First-principles data

At the RPBE level, Tl substituting for Au at the Σ7 (321)[-111] symmetric tilt grain boundary in fcc Au (1 Tl/(0.32 nm² GB), tension ⊥ GB, T = 0 K, fixed lateral cell, 44-site bicrystal, min. width 5.1 Å, GB–GB distance 12 Å, ε vs. clean bicrystal length, tension > 0) shows a normal stress under 0% tensile strain of -2.3 GPa and a normal stress under 3% tensile strain of 0.9 GPa.

According to optB88-vdW//rev-vdW-DF2, Ru(10-11) with adsorbed NH (remark: the same calculation in rev-vdW-DF2 missed its lab check) has an E_f (vs. NH₃(g), H₂(g)) of -0.95 eV.

According to r²SCAN+rVV10, β-Si3N4(0001) with 6.0 OH and 6.0 NH per nm², after replacing 6.0 OH per nm² by F (1.50 nm² cell) (remark: from a provisional projection; the starting surface has a lower form) has a mean ICOHP for F-Si pairs where the added F binds to 1 Si of -8.79 eV and a mean ICOBI per F–Si bond, added F with 1 Si neighbours of 0.65.

According to r²SCAN+rVV10, the band of the symmetric Ge-H stretch of GeH2 bonded to two Ge (2 modes per cell) at the reacting site before the step H* + H* → H2(g) (with both atoms from the first of two neighbouring top atoms that aren't dimerised (GeH-H and GeH-H); each site atom also has an outer H) on Ge(001)-(2×1) surface covered with adsorbed hydrogen (in-plane cell area of 2.6 nm²) (remark: not checked against measurements; this method's intensities are noisy on Si and Ge, and weak ones by twofold or more) has a per-cell infrared absorption intensity for light polarized normal to the surface of 23 km/mol.